DFT results

## solid solution of lead in titanium
r2SCAN results
dγ_SF/dc: -32.586 mJ/m² per at.%
solute-free stacking fault energy: 349.498 mJ/m²
solute relaxation volume: 6.013 Å³

## solid solution of phosphorus in ruthenium
r2SCAN results
dγ_SF/dc: -47.638 mJ/m² per at.%
solute-free stacking fault energy: 702.062 mJ/m²
solute relaxation volume: -1.384 Å³

## solid solution of potassium in copper
r2SCAN results
dγ_SF/dc: -4.894 mJ/m² per at.%
solute-free stacking fault energy: 51.074 mJ/m²
solute relaxation volume: 16.699 Å³

## solid solution of copper in ruthenium
r2SCAN results
dγ_SF/dc: -34.320 mJ/m² per at.%
solute-free stacking fault energy: 702.062 mJ/m²
solute relaxation volume: -1.188 Å³

## solid solution of lead in ruthenium
r2SCAN results
dγ_SF/dc: -48.663 mJ/m² per at.%
solute-free stacking fault energy: 702.062 mJ/m²
solute relaxation volume: 8.370 Å³

## solid solution of mercury in ruthenium
r2SCAN results
dγ_SF/dc: -49.164 mJ/m² per at.%
solute-free stacking fault energy: 702.062 mJ/m²
solute relaxation volume: 5.719 Å³

## solid solution of cadmium in gold
r2SCAN results
dγ_SF/dc: -2.117 mJ/m² per at.%
solute-free stacking fault energy: 32.428 mJ/m²
solute relaxation volume: 1.862 Å³